Simulation summary

At the r2SCAN+rVV10 level, AlN (wurtzite), Gd content 33.3% of cation sites ((0001) film, -2% biaxial strain, one Al32Gd16N48 SQS, single-domain) (remark: not checked against measurements) shows a second-order elastic constant C11 of 249 GPa, a second-order elastic constant C12 of 134 GPa, a second-order elastic constant C13 of 127 GPa, a second-order elastic constant C33 of 268 GPa and a second-order elastic constant C44 of 52 GPa.
According to r²SCAN, wurtzite GaN alloyed with Ca and Ta at 25% and 12.5% of the cation sites, respectively (unstressed single-domain crystal, disorder represented by a single Ga30Ca12Ta6N48 quasirandom cell) (remark: not checked against measurements) has a second-order elastic constant C11 of 210 GPa, a second-order elastic constant C12 of 99 GPa, a second-order elastic constant C13 of 87 GPa, a second-order elastic constant C33 of 152 GPa and a second-order elastic constant C44 of 44 GPa.
At the r²SCAN level, wurtzite AlN with Li on 4.17% of the cation sites and V on 4.17% of the cation sites (stress-free, one quasi-random Al44Li2V2N48 cell, single domain) (remark: not checked against measurements) shows a second-order elastic constant C11 of 375 GPa, a second-order elastic constant C12 of 133 GPa, a second-order elastic constant C13 of 105 GPa, a second-order elastic constant C33 of 340 GPa and a second-order elastic constant C44 of 114 GPa.
According to PBEsol, Ce-substituted Pca2₁ HfO2, 12.5% of cation sites ((111) thin film under +2% epitaxial strain, equal biaxial, one Hf28Ce4O64 SQS supercell, single-domain, Cartesian 1 along the longest lattice vector of the polar cell, 3 along +P with fluorite as the zero of polarization) (remark: not checked against measurements) has a second-order elastic constant C11 of 285 GPa, a second-order elastic constant C22 of 362 GPa, a second-order elastic constant C33 of 358 GPa, a second-order elastic constant C23 of 120 GPa, a second-order elastic constant C13 of 86 GPa and a second-order elastic constant C12 of 110 GPa.
At the PBEsol level, wurtzite AlN alloyed with In and La at 12.5% and 12.5% of the cation sites, respectively (unstressed single-domain crystal, disorder represented by a single Al36In6La6N48 quasirandom cell) (remark: not checked against measurements) shows a second-order elastic constant C11 of 272 GPa, a second-order elastic constant C12 of 123 GPa, a second-order elastic constant C13 of 104 GPa, a second-order elastic constant C33 of 272 GPa and a second-order elastic constant C44 of 74 GPa.
At the r2SCAN+rVV10 level, wurtzite Zn0.67Mg0.33O with Ti on 2.08% of the cation sites and compensating vacancies on 2.08% of the cation sites (stress-free, one quasi-random Zn30Mg16TiO48 cell, single domain) (remark: not checked against measurements) shows a second-order elastic constant C11 of 196 GPa, a second-order elastic constant C12 of 118 GPa, a second-order elastic constant C13 of 101 GPa, a second-order elastic constant C33 of 167 GPa and a second-order elastic constant C44 of 41 GPa.
According to LDA, GaN (wurtzite), In content 8.33% of cation sites ((0001) film, -3% biaxial strain, one Ga44In4N48 SQS, single-domain) (remark: not checked against measurements) has a second-order elastic constant C11 of 396 GPa, a second-order elastic constant C12 of 181 GPa, a second-order elastic constant C13 of 118 GPa, a second-order elastic constant C33 of 456 GPa and a second-order elastic constant C44 of 84 GPa.
At the r2SCAN+rVV10 level, polar orthorhombic (Pca21) HfO2 with Dy on 12.5% of the cation sites and compensating vacancies on 3.12% of the O sites (zero stress, single Hf28Dy4O62 SQS, single domain, axis 1 ∥ long axis, axis 3 ∥ P (fluorite reference)) (remark: not checked against measurements) shows a second-order elastic constant C11 of 345 GPa, a second-order elastic constant C22 of 385 GPa, a second-order elastic constant C33 of 389 GPa, a second-order elastic constant C23 of 134 GPa, a second-order elastic constant C13 of 117 GPa and a second-order elastic constant C12 of 150 GPa.
At the r2SCAN+rVV10 level, wurtzite AlN alloyed with Ca and Zr at 8.33% and 8.33% of the cation sites, respectively ((0001) film, -1% biaxial strain, one Al40Ca4Zr4N48 SQS, single-domain) (remark: not checked against measurements) shows a second-order elastic constant C11 of 339 GPa, a second-order elastic constant C12 of 149 GPa, a second-order elastic constant C13 of 120 GPa, a second-order elastic constant C33 of 312 GPa and a second-order elastic constant C44 of 94 GPa.
At the HSE06 level, Zn0.67Mg0.33O in the wurtzite structure with 6.25% of its O atoms removed without charge compensation (unstressed single-domain crystal, disorder represented by a single Zn32Mg16O45 quasirandom cell) (remark: not checked against measurements) shows a second-order elastic constant C11 of 193 GPa, a second-order elastic constant C12 of 97 GPa, a second-order elastic constant C13 of 84 GPa, a second-order elastic constant C33 of 176 GPa and a second-order elastic constant C44 of 48 GPa.
At the r²SCAN level, polar orthorhombic (Pca21) Hf0.5Zr0.5O2 with Nb on 12.5% of the cation sites and N on 6.25% of the anion sites (stress-free, one quasi-random Hf14Zr14Nb4O60N4 cell, single domain, axis 1 the long one and 3 along the polarization as counted from fluorite) (remark: not checked against measurements) shows a second-order elastic constant C11 of 357 GPa, a second-order elastic constant C22 of 402 GPa, a second-order elastic constant C33 of 402 GPa, a second-order elastic constant C23 of 132 GPa, a second-order elastic constant C13 of 102 GPa and a second-order elastic constant C12 of 131 GPa.
According to r2SCAN+rVV10, wurtzite-phase Al0.67Sc0.33N in which 4.17% of the anions are replaced by carbon and 4.17% by oxygen (unstressed single-domain crystal, disorder represented by a single Al32Sc16C2N44O2 quasirandom cell) (remark: not checked against measurements) has a second-order elastic constant C11 of 310 GPa, a second-order elastic constant C12 of 156 GPa, a second-order elastic constant C13 of 130 GPa, a second-order elastic constant C33 of 211 GPa and a second-order elastic constant C44 of 105 GPa.
According to r²SCAN, Pca2_1 Hf0.5Zr0.5O2:Al with 6.25% Al on the cation sublattice and 1.56% compensating plus 1.56% uncompensated V_O on the O sublattice (zero stress, single Hf15Zr15Al2O62 SQS, single domain, axis 1 ∥ long axis, axis 3 ∥ P (fluorite reference)) (remark: not checked against measurements) has a second-order elastic constant C11 of 319 GPa, a second-order elastic constant C22 of 382 GPa, a second-order elastic constant C33 of 385 GPa, a second-order elastic constant C23 of 129 GPa, a second-order elastic constant C13 of 94 GPa and a second-order elastic constant C12 of 125 GPa.
According to PBEsol, wurtzite GaN alloyed with Zn and Nb at 8.33% and 4.17% of the cation sites, respectively (unstressed single-domain crystal, disorder represented by a single Ga42Zn4Nb2N48 quasirandom cell) (remark: not checked against measurements) has a second-order elastic constant C11 of 321 GPa, a second-order elastic constant C12 of 127 GPa, a second-order elastic constant C13 of 98 GPa, a second-order elastic constant C33 of 348 GPa and a second-order elastic constant C44 of 84 GPa.
At the r²SCAN level, wurtzite Al0.67Sc0.33N with Mg on 8.33% of the cation sites and Ti on 8.33% of the cation sites (stress-free, one quasi-random Al24Sc16Ti4Mg4N48 cell, single domain) (remark: not checked against measurements) shows a second-order elastic constant C11 of 288 GPa, a second-order elastic constant C12 of 149 GPa, a second-order elastic constant C13 of 132 GPa, a second-order elastic constant C33 of 154 GPa and a second-order elastic constant C44 of 102 GPa.
According to r²SCAN, La- and Ta-codoped o-ZrO2 (Pca2₁), La at 6.25% and Ta at 6.25% of the cation sublattice (zero stress, single Zr28La2Ta2O64 SQS, single domain, axis 1 ∥ long axis, axis 3 ∥ P (fluorite reference)) (remark: not checked against measurements) has a second-order elastic constant C11 of 313 GPa, a second-order elastic constant C22 of 371 GPa, a second-order elastic constant C33 of 357 GPa, a second-order elastic constant C23 of 125 GPa, a second-order elastic constant C13 of 95 GPa and a second-order elastic constant C12 of 124 GPa.
According to r2SCAN+rVV10, wurtzite AlN alloyed with Ca and Hf at 12.5% and 12.5% of the cation sites, respectively (unstressed single-domain crystal, disorder represented by a single Al36Ca6Hf6N48 quasirandom cell) (remark: not checked against measurements) has a second-order elastic constant C11 of 301 GPa, a second-order elastic constant C12 of 140 GPa, a second-order elastic constant C13 of 118 GPa, a second-order elastic constant C33 of 243 GPa and a second-order elastic constant C44 of 94 GPa.
According to LDA, polar orthorhombic (Pca21) Hf0.5Zr0.5O2 with Al on 6.25% of the cation sites, Si on 3.12% of the cation sites and compensating vacancies on 1.56% of the O sites (stress-free, one quasi-random Zr15Hf14Al2SiO63 cell, single domain, axis 1 the long one and 3 along the polarization as counted from fluorite) (remark: not checked against measurements) has a second-order elastic constant C11 of 338 GPa, a second-order elastic constant C22 of 397 GPa, a second-order elastic constant C33 of 410 GPa, a second-order elastic constant C23 of 145 GPa, a second-order elastic constant C13 of 118 GPa and a second-order elastic constant C12 of 138 GPa.
According to LDA, wurtzite Al0.75Sc0.25N with La on 8.33% of the cation sites ((0001) film at +1% biaxial strain, one quasi-random Al32Sc12La4N48 cell, single domain) (remark: not checked against measurements) has a second-order elastic constant C11 of 259 GPa, a second-order elastic constant C12 of 139 GPa, a second-order elastic constant C13 of 124 GPa, a second-order elastic constant C33 of 203 GPa and a second-order elastic constant C44 of 85 GPa.
At the r²SCAN level, polar orthorhombic (Pca21) ZrO2 with Mo on 12.5% of the cation sites and compensating vacancies on 6.25% of the cation sites (stress-free, one quasi-random Zr26Mo4O64 cell, single domain, axis 1 the long one and 3 along the polarization as counted from fluorite) (remark: not checked against measurements) shows a second-order elastic constant C11 of 211 GPa, a second-order elastic constant C22 of 301 GPa, a second-order elastic constant C33 of 315 GPa, a second-order elastic constant C23 of 108 GPa, a second-order elastic constant C13 of 67 GPa and a second-order elastic constant C12 of 92 GPa.
At the r²SCAN level, polar orthorhombic (Pca21) HfO2 with La on 6.25% of the cation sites and compensating vacancies on 1.56% of the O sites ((001) thin film under -3% epitaxial strain, equal biaxial, one Hf30La2O63 SQS supercell, single-domain, Cartesian 1 along the longest lattice vector of the polar cell, 3 along +P with fluorite as the zero of polarization) (remark: not checked against measurements) shows a second-order elastic constant C11 of 435 GPa, a second-order elastic constant C22 of 372 GPa, a second-order elastic constant C33 of 405 GPa, a second-order elastic constant C23 of 163 GPa, a second-order elastic constant C13 of 153 GPa and a second-order elastic constant C12 of 190 GPa.
At the HSE06 level, polar orthorhombic (Pca21) ZrO2 with Pr on 6.25% of the cation sites and compensating vacancies on 1.56% of the O sites (stress-free, one quasi-random Zr30Pr2O63 cell, single domain, axis 1 the long one and 3 along the polarization as counted from fluorite) (remark: not checked against measurements) shows a second-order elastic constant C11 of 318 GPa, a second-order elastic constant C22 of 372 GPa, a second-order elastic constant C33 of 372 GPa, a second-order elastic constant C23 of 123 GPa, a second-order elastic constant C13 of 96 GPa and a second-order elastic constant C12 of 124 GPa.
According to PBEsol, polar orthorhombic (Pca21) ZrO2 with Cr on 18.8% of the cation sites and compensating vacancies on 4.69% of the O sites (stress-free, one quasi-random Zr26Cr6O61 cell, single domain, axis 1 the long one and 3 along the polarization as counted from fluorite) (remark: not checked against measurements) has a second-order elastic constant C11 of 258 GPa, a second-order elastic constant C22 of 325 GPa, a second-order elastic constant C33 of 308 GPa, a second-order elastic constant C23 of 101 GPa, a second-order elastic constant C13 of 81 GPa and a second-order elastic constant C12 of 105 GPa.
At the PBEsol level, GaN (wurtzite), Sb content 8.33% of cation sites (unstressed single-domain crystal, disorder represented by a single Ga44Sb4N48 quasirandom cell) (remark: not checked against measurements; the gap is narrow, which makes responses unsure) shows a second-order elastic constant C11 of 285 GPa, a second-order elastic constant C12 of 109 GPa, a second-order elastic constant C13 of 96 GPa, a second-order elastic constant C33 of 331 GPa and a second-order elastic constant C44 of 80 GPa.
According to LDA, ZnO (wurtzite), Mg content 50% of cation sites ((0001) film, -3% biaxial strain, one Zn24Mg24O48 SQS, single-domain) (remark: not checked against measurements) has a second-order elastic constant C11 of 222 GPa, a second-order elastic constant C12 of 137 GPa, a second-order elastic constant C13 of 118 GPa, a second-order elastic constant C33 of 262 GPa and a second-order elastic constant C44 of 35 GPa.
At the PBEsol level, layer-ordered wurtzite AlN with all dopants in every second basal plane (Mg on 12.5% and Hf on 12.5% of all cation sites) (fully relaxed Al36Mg6Hf6N48 supercell, single-domain) (remark: not checked against measurements) shows a second-order elastic constant C11 of 309 GPa, a second-order elastic constant C12 of 131 GPa, a second-order elastic constant C13 of 116 GPa, a second-order elastic constant C33 of 264 GPa and a second-order elastic constant C44 of 90 GPa.
According to r2SCAN+rVV10, polar orthorhombic (Pca21) HfO2 with Si on 6.25% of the cation sites ((001) film at -1% biaxial strain, one quasi-random Hf30Si2O64 cell, single domain, axis 1 the long one and 3 along the polarization as counted from fluorite) (remark: not checked against measurements) has a second-order elastic constant C11 of 355 GPa, a second-order elastic constant C22 of 397 GPa, a second-order elastic constant C33 of 413 GPa, a second-order elastic constant C23 of 142 GPa, a second-order elastic constant C13 of 102 GPa and a second-order elastic constant C12 of 146 GPa.
At the HSE06 level, polar orthorhombic (Pca21) ZrO2 with Er on 6.25% of the cation sites and compensating vacancies on 1.56% of the O sites (zero stress, single Zr30Er2O63 SQS, single domain, axis 1 ∥ long axis, axis 3 ∥ P (fluorite reference)) (remark: not checked against measurements) shows a second-order elastic constant C11 of 336 GPa, a second-order elastic constant C22 of 388 GPa, a second-order elastic constant C33 of 388 GPa, a second-order elastic constant C23 of 129 GPa, a second-order elastic constant C13 of 102 GPa and a second-order elastic constant C12 of 133 GPa.
According to r²SCAN, polar orthorhombic (Pca21) HfO2 with Lu on 18.8% of the cation sites and compensating vacancies on 4.69% of the O sites (zero stress, single Hf26Lu6O61 SQS, single domain, axis 1 ∥ long axis, axis 3 ∥ P (fluorite reference)) (remark: not checked against measurements; the polar phase is strongly distorted; a more distorted form of the stress-free polar phase is lower) has a second-order elastic constant C11 of 331 GPa, a second-order elastic constant C22 of 409 GPa, a second-order elastic constant C33 of 400 GPa, a second-order elastic constant C23 of 133 GPa, a second-order elastic constant C13 of 101 GPa and a second-order elastic constant C12 of 131 GPa.
At the HSE06 level, polar orthorhombic (Pca21) Hf0.75Zr0.25O2 with Ga on 6.25% of the cation sites and compensating vacancies on 1.56% of the O sites (zero stress, single Hf23Zr7Ga2O63 SQS, single domain, axis 1 ∥ long axis, axis 3 ∥ P (fluorite reference)) (remark: not checked against measurements) shows a second-order elastic constant C11 of 315 GPa, a second-order elastic constant C22 of 396 GPa, a second-order elastic constant C33 of 405 GPa, a second-order elastic constant C23 of 130 GPa, a second-order elastic constant C13 of 91 GPa and a second-order elastic constant C12 of 119 GPa.
At the r²SCAN level, polar orthorhombic (Pca21) HfO2 with Y on 12.5% of the cation sites and compensating vacancies on 3.12% of the O sites ((111) thin film under +2% epitaxial strain, equal biaxial, one Hf28Y4O62 SQS supercell, single-domain, Cartesian 1 along the longest lattice vector of the polar cell, 3 along +P with fluorite as the zero of polarization) (remark: not checked against measurements) shows a second-order elastic constant C11 of 176 GPa, a second-order elastic constant C22 of 338 GPa, a second-order elastic constant C33 of 352 GPa, a second-order elastic constant C23 of 94 GPa, a second-order elastic constant C13 of 34 GPa and a second-order elastic constant C12 of 54 GPa.
According to LDA, Pca21-phase ZrO2 doped with 3.12% Al and 3.12% Y (cation-site basis) and containing 1.56% compensating O vacancies (O-site basis) (zero stress, single Zr30AlYO63 SQS, single domain, axis 1 ∥ long axis, axis 3 ∥ P (fluorite reference)) (remark: not checked against measurements) has a second-order elastic constant C11 of 360 GPa, a second-order elastic constant C22 of 381 GPa, a second-order elastic constant C33 of 373 GPa, a second-order elastic constant C23 of 131 GPa, a second-order elastic constant C13 of 119 GPa and a second-order elastic constant C12 of 150 GPa.